r2SCAN, against HSE06's band edges predicts that cadmium substituting for boron in chalcopyrite CuBSe2 has an acceptor energy level EA measured from the top of the valence band of 0.09 eV and a deepest defect level measured from the nearest band edge of 0.09 eV.
DFT-r2SCAN gives Mg2B2O5 in P-1 an elongation of the Wulff shape of 1.26, an ECS flatness of 1.58, an area fraction of the dominant facet family in the Wulff shape of 44 %, an average surface energy γ_avg of the Wulff particle of 0.814 J/m^2, an energy of formation for a particle 5 nanometres in size of -2.777 eV/atom and a Wulff crystal sphericity of 0.79.
DFT-r2SCAN predicts that PaCo3 in Pm-3m has a net magnetization of 0.37 Bohr magnetons per atom.
DFT-r2SCAN predicts that interstitial Be in Zr2GeN in P63/mmc has an Eb of one added Be atom of -0.05 eV, a partial atomic volume of a single added Be atom of 4.6 Å^3 and a difference in total cell magnetic moment (with minus without one interstitial Be atom) of 0.00 μB.
DFT-r2SCAN predicts that LaZr4Se8 in R-3m, rhombohedral has a B0 of 49 GPa.
HSEsol gives Pb7ZnSn8Te16 in Cm, monoclinic a net magnetization of 0.00 Bohr magnetons per atom.
a fit to the RPA's screening (on r2SCAN's bands) gives Ta2Mo2O11 in R-3m, rhombohedral a screening parameter of 1.26 Å⁻¹.
G0W0 from r2SCAN (with r2SCAN's spin-orbit coupling added) predicts that chalcopyrite ZnSnP2 in I-42d, tetragonal has a calculated min. direct gap (G0W0, incl. SOC) of 1.69 eV and a lowest direct bandgap relative to the fundamental bandgap (one-shot GW with spin-orbit interaction) of 0.00 eV.